DFT results

GaInPSb (space group C2/m)
functional: GGA-PBEsol
enthalpy of formation: 0.08 eV per atom

Ga5P3As2 (space group R3m), -4.5% uniaxial strain along [1-100]
functional: vdW-DF2
hole effective mass (harmonic mean over directions): 0.135 m0